{"compound": "NbTi2Ge3", "space_group": "P-6m2, #187", "method": "MACE-MPA-0 (machine-learned potential)", "minimum optical phonon frequency ω_min at the Γ point (imaginary modes negative) [cm^-1]": 72.09}
{"compound": "TlKO2", "space_group": "R-3m, #166", "method": "r2SCAN", "minimum optical phonon frequency ω_min at the Γ point (imaginary modes negative) [cm^-1]": 105.6, "ε_∞ (isotropic average)": 4.559, "direction-averaged n(0)": 2.135}
{"compound": "Zn3Cd2S2Se3", "space_group": "R3m, #160", "method": "r2SCAN+D4", "minimum optical phonon frequency ω_min at the Γ point (imaginary modes negative) [cm^-1]": 28.76}
{"compound": "chromium monoboride", "space_group": "Cmcm, #63", "method": "SevenNet-l3i5 (machine-learned potential)", "minimum optical phonon frequency ω_min at the Γ point (imaginary modes negative) [cm^-1]": 194.4}
{"compound": "EuSi2", "space_group": "I4/mmm", "method": "PBEsol", "minimum optical phonon frequency ω_min at the Γ point (imaginary modes negative) [cm^-1]": 177.2}
{"compound": "Ru2V", "space_group": "Immm, #71", "method": "MACE-MPA-0 (machine-learned potential)", "minimum optical phonon frequency ω_min at the Γ point (imaginary modes negative) [cm^-1]": 57.55}
{"compound": "Zn4KP3", "space_group": "R-3m, #166", "method": "PBEsol", "minimum optical phonon frequency ω_min at the Γ point (imaginary modes negative) [cm^-1]": 47.45}
{"compound": "Sb3Se2", "space_group": "R-3m, #166", "system": "-1.2% (0001) biaxial strain", "method": "r2SCAN", "minimum optical phonon frequency ω_min at the Γ point (imaginary modes negative) [cm^-1]": 28.62}
{"compound": "chalcopyrite zinc germanium arsenide", "method": "PET-OMAD-S (machine-learned potential)", "minimum optical phonon frequency ω_min at the Γ point (imaginary modes negative) [cm^-1]": 66.91}
{"compound": "GaCd2NaSe3S", "space_group": "Cm, #8", "method": "PBEsol", "minimum optical phonon frequency ω_min at the Γ point (imaginary modes negative) [cm^-1]": 45.58}
{"compound": "PbSr4O5", "space_group": "I4, #79", "method": "HSE06", "minimum optical phonon frequency ω_min at the Γ point (imaginary modes negative) [cm^-1]": 58.77}
{"compound": "Sr2PbSnO6", "space_group": "P21/c", "method": "HSE06", "minimum optical phonon frequency ω_min at the Γ point (imaginary modes negative) [cm^-1]": 84.22}
{"compound": "InGa2BSb3P", "space_group": "Cm", "system": "+2% biaxial strain in the (010) plane", "method": "PET-OMat-S (machine-learned potential)", "minimum optical phonon frequency ω_min at the Γ point (imaginary modes negative) [cm^-1]": 35.08}
{"compound": "HfBi2SrO6", "space_group": "R3, #146", "method": "HSE06", "minimum optical phonon frequency ω_min at the Γ point (imaginary modes negative) [cm^-1]": 73.55}
{"compound": "In4BiSb3", "space_group": "I4mm", "method": "r2SCAN+D3(BJ)", "minimum optical phonon frequency ω_min at the Γ point (imaginary modes negative) [cm^-1]": 34.19}
{"compound": "Pt2IrV3", "space_group": "C2/m, #12", "method": "PET-OMat-S (machine-learned potential)", "minimum optical phonon frequency ω_min at the Γ point (imaginary modes negative) [cm^-1]": 83.67}
{"compound": "K2SCl6", "space_group": "Fm-3m, #225", "method": "PBEsol", "minimum optical phonon frequency ω_min at the Γ point (imaginary modes negative) [cm^-1]": 12.03, "ε_∞ (isotropic average)": 3.877, "direction-averaged n(0)": 1.969, "birefringence Δn (n_e − n_o)": 0.000}
{"compound": "Ga2Fe2YC", "space_group": "P4/mmm, #123", "method": "r2SCAN", "minimum optical phonon frequency ω_min at the Γ point (imaginary modes negative) [cm^-1]": 133.7}
{"compound": "L12 Fe3Ge", "method": "SevenNet-0 (machine-learned potential)", "minimum optical phonon frequency ω_min at the Γ point (imaginary modes negative) [cm^-1]": 67.19}
{"compound": "ScTlF6", "space_group": "R-3, #148", "system": "at 10 GPa", "method": "HSE06", "minimum optical phonon frequency ω_min at the Γ point (imaginary modes negative) [cm^-1]": 63.10}
{"compound": "Be3HgS3Se", "space_group": "R3m, #160", "system": "uniaxial [11-20] strain of +2%", "method": "r2SCAN", "minimum optical phonon frequency ω_min at the Γ point (imaginary modes negative) [cm^-1]": 35.99, "ε_∞ (isotropic average)": 5.906, "direction-averaged n(0)": 2.430}
{"compound": "NiRhCaSi2", "space_group": "I-4m2, #119", "system": "+2.4% axial strain along [110] at fixed cross-section", "method": "HSE06", "minimum optical phonon frequency ω_min at the Γ point (imaginary modes negative) [cm^-1]": 167.3}
{"compound": "Pt2Ni2CuRu3", "space_group": "Fmmm", "system": "+2% biaxial strain in the (001) plane, other dimensions held", "method": "PET-MAD-S 1.6 (machine-learned potential)", "minimum optical phonon frequency ω_min at the Γ point (imaginary modes negative) [cm^-1]": 36.06}
{"compound": "ZrSe3", "space_group": "P21/m", "system": "-1% uniaxial strain along [010]", "method": "HSE06+D3(BJ)", "minimum optical phonon frequency ω_min at the Γ point (imaginary modes negative) [cm^-1]": 51.00}